crystal	symmetry	case	method	remark	result
ordered Mg0.25Zn0.75O	Pmn2_1	oxygen-site fluorine, Wyckoff position 2a (0, 0.83, 0.12)	r²SCAN with HSE06 band edges	-	trap level Et − Ev (+1/0) 3.15 eV; trap depth Ec − Et (+1/0) 0.06 eV
TiMn2	P6_3/mmc	(0001) slab, Mn-terminated, with Ti beneath and, on the other side, Ti-terminated, with 3 Mn beneath	r2SCAN	-	average surface energy 2.58 J/m^2; mean direction-averaged surface stress (tensile positive) -1.0 N/m
fersmite (CaNb2O6)	-	-	r2SCAN	-	NN Nb–O separation 1.78 Å; NN Ca–O separation 2.35 Å
La5Sn2O12	C2/m	(11-2) surface, ending in O over O	r2SCAN	-	E_vac − EF 5.60 eV
CaZrV2O8	I-4m2	vanadium vacancy defect, crystallographic site 2b, atomic coordinates (0, 0, 0.5)	DD-RSH-CAM	-	trap level Et − Ev (+3/+1) 2.09 eV; trap depth Ec − Et (+3/+1) 3.26 eV; trap level Et − Ev (+1/−2) 3.47 eV; trap depth Ec − Et (+1/−2) 1.88 eV
Ga7Se10	R32	selenium vacancy defect, defect on 9d at 0.59, 0, 0, under the growth conditions where it forms most easily	r²SCAN+rVV10 with HSE06 band edges	further charges may be stable	defect formation energy at the valence band maximum (q = 0) 1.53 eV; defect formation energy at the valence band maximum (q = -1) 2.98 eV; defect formation energy at the valence band maximum (q = -2) 4.82 eV
ScRhAs	P-62m	(10-10) slab, terminated by half a plane of Rh, with As beneath	r2SCAN	-	E_vac − EF 3.91 eV
SrCaZnSbAs	Cmc2_1	(010) slab, Sr-terminated, with As beneath, from the bulk band edges	r²SCAN+rVV10	-	CBM depth below vacuum 1.67 eV